DFT results

Q: What does DFT-PBEsol give for a (10-10) slab of 4H-SiC (P6₃mc, No. 186) (10.7 Å film with H-terminated surfaces)?
A: The ionization potential (IP) is 4.97 eV.

Q: What does DFT-r2SCAN give for a molybdenum substitutional on hafnium in HfTa₂C₃ (I4/mmm, No. 139) (site fraction 1/5)?
A: The substitution energy E_sub is 2.42 eV.